Simulation summary

Calculations on an O atom (bonded to 3 Al at 1.76 to 1.90 Å; 4.1 Å from the defect's centre; 2.8 Å into the amorphous Al2O3 from the interface) at an O vacancy (charge 0; 5.8 Å into the amorphous Al2O3 from the interface) in a stack of Al2O3/cation-terminated In0.5Ga0.5As(001) with HSE06 ΔSCF (remark: atoms' shifts narrowly missed their lab check; one small model of the interface; the alloy is an ordered stand-in) yield an O 1s binding energy shift with respect to the same atom without the defect of 0.05 eV. With DFT-HSE06, we obtain for Ti on Hf's site in HfZrO4 (Pc) (polar orthorhombic phase, Hf and Zr in alternate (001) planes, charge +2, spin 1, about C1 symmetry, nucleus: Ti with 7 O at 1.90 to 2.21 Å, part of the defect, 2.21 Å from the atom with the most spin) (remark: not checked against measurements; a lower, rearranged state exists) a ⁴⁷Ti QCC of 31.9 MHz and an EFG asymmetry (Vxx − Vyy)/Vzz of 0.14. With DFT-PBEsol, we obtain for the Σ11 (113)[1-10] symmetric tilt grain boundary in diamond-cubic C (remark: not checked against measurements) a specific grain boundary energy of 2.318 J/m². With DFT-r2SCAN, we obtain for the C–O complex (C_{i}–O_{i}) in diamond cubic Si (Fd-3m, No. 227) (minimum-energy configuration at every charge state) a P_min (q = 0), lowest principal value of the elastic dipole tensor Pij (P > 0 for expansion) of -1.7 eV, a middle principal value of the elastic dipole tensor Pij at q = 0 (positive = expands the crystal) of 5.9 eV and an elastic dipole tensor, max. principal value (q = 0, > 0 for expansion) of 23.4 eV. With PBE0-D3(BJ)//ωB97X-D3(BJ), we obtain for the gas-phase DEA reaction NbCl5(PH3) + e⁻ → NbCl4(PH3) + Cl⁻ (remark: not checked against measurements) a thermochemical threshold at 0 K of -0.61 eV. With a collision-limit estimate on CCSD(T)//PBE0-D3(BJ), we obtain for the gas-phase reaction Ge(iPr)4 → Ge(iPr)3 + iPr (remark: not checked against measurements) a common logarithm of an upper bound on the high-pressure-limit rate constant in s⁻¹ at 200 °C of -12.1, a common logarithm of an upper bound on the high-pressure-limit rate constant in s⁻¹ at 300 °C of -6.3 and a common logarithm of an upper bound on the high-pressure-limit rate constant in s⁻¹ at 400 °C of -2.2. With RPBE//r2SCAN+rVV10, we obtain for the reaction Zr* + 4 F* + 3 HCOOH(g) → Zr vacancy + ZrF(HCOO)3(g) + 3 HF(g) at a top Zr atom (originally bonded to 6 F) on (100) surface of β-ZrF4 (1.54 nm² supercell) (remark: r2SCAN+rVV10 missed its lab check on which materials etch) a ΔE_rxn per atom removed (overall reaction) of 1.95 eV. With RPBE + transition-state theory with r2SCAN vibrations, we obtain for the Si adatom on Si-terminated fluorite CoSi2(311) (ideal cut, lowest-energy termination) (remark: the same calculation in r2SCAN missed its lab check on pure metals' adatoms; the vibrations may not be converged with the k-points; this ideal face wouldn't be stable in equilibrium) a log10 D of the defect itself, not weighted by its concentration, in cm²/s at 300 °C along [0-11] of -7.8.